Task: estimate the r²SCAN result for Pd₃Cu₂Ag₃ [Immm].
Answer: ε_2^inter(0.5 eV) 27, ε_2^inter(0.75 eV) 31, ε_2^inter(1 eV) 35, ε_2^inter(1.25 eV) 23, ε_2^inter(1.5 eV) 19 and ε_2^inter(2 eV) 14

Q: What does r²SCAN give for Sc₃Pt₂Ga₉ [Immm]?
A: The ε_2^inter(3 eV) is 19 and the ε_2^inter(5 eV) is 8.4.